First-principles data

o-HfO₂ [Pca2₁], Oᵢ–Hᵢ center, charge 0, spin 1/2, about C1 symmetry, nucleus: Hf with 8 O at 2.09 to 2.58 Å, 2.12 Å from the atom with the most spin by HSE06 (remark: this charge is never the stable one; the electron may be partly the host's own; the isotropic part lacks core polarization) => smallest-magnitude principal value of the ¹⁷⁷Hf hyperfine tensor -11.0 MHz, ¹⁷⁷Hf principal hyperfine coupling constant (middle by magnitude) -12.3 MHz, principal component of A(¹⁷⁷Hf) with the largest absolute value -13.3 MHz